DFT results

FrAuSiS3 (C2/m, No. 12), at 300 K by r2SCAN+rVV10 => third-order force as a percentage of the second-order force for classical thermal displacements 19, four-phonon percentage of the total scattering rate of heat-carrying phonons 16, percentage of lattice thermal conductivity from wave-like tunnelling 9
CaMg2As2 (P-3m1), at 600 K by r2SCAN => third-order force as a percentage of the second-order force for classical thermal displacements 26, four-phonon percentage of the total scattering rate of heat-carrying phonons 12, percentage of lattice thermal conductivity from wave-like tunnelling 4
half-Heusler HfNiSn (F-43m), at 300 K by r2SCAN => third-order force as a percentage of the second-order force for classical thermal displacements 12, four-phonon percentage of the total scattering rate of heat-carrying phonons 4, percentage of lattice thermal conductivity from wave-like tunnelling 0.00
HfZr2Ni4Sb4 (I-42m, No. 121), at 300 K by r2SCAN => third-order force as a percentage of the second-order force for classical thermal displacements 13, four-phonon percentage of the total scattering rate of heat-carrying phonons 3, percentage of lattice thermal conductivity from wave-like tunnelling 2
Mg2Co3O8 (P-1, No. 2), at 600 K by r2SCAN+U => third-order force as a percentage of the second-order force for classical thermal displacements 20, four-phonon percentage of the total scattering rate of heat-carrying phonons 9, percentage of lattice thermal conductivity from wave-like tunnelling 7
CoSb2-type iridium pernitride, at 300 K by r2SCAN => third-order force as a percentage of the second-order force for classical thermal displacements 9, four-phonon percentage of the total scattering rate of heat-carrying phonons 2, percentage of lattice thermal conductivity from wave-like tunnelling 0.00
La-327 (Cmcm, No. 63), at 300 K by r2SCAN+U => third-order force as a percentage of the second-order force for classical thermal displacements 18, four-phonon percentage of the total scattering rate of heat-carrying phonons 18, percentage of lattice thermal conductivity from wave-like tunnelling 35
β-PtO2 (Pnnm), at 600 K by r2SCAN => third-order force as a percentage of the second-order force for classical thermal displacements 17, four-phonon percentage of the total scattering rate of heat-carrying phonons 7, percentage of lattice thermal conductivity from wave-like tunnelling 0.00